Calculated properties

thermal atomic layer deposition of iridium on the Ir(111) surface from Ir(Me-amd)(CO)2 and (CH3)3CNH2, doses: 10 Pa for 2 s then 100 Pa for 10 s, with 5 s purges, Me-amd: N,N'-dimethylacetamidinate by a mean-field microkinetic model on RPBE//rev-vdW-DF2 (worse than guessing on published processes) (remark: this model missed its lab check; the model has no sink for the precursor's carbon, so any that stays limits growth; no growth of Ir, with solid C favoured; that may be false, as this functional puts deposition too far uphill; not yet steady) => net Ir growth per cycle (300 °C) 0.10 atoms/nm²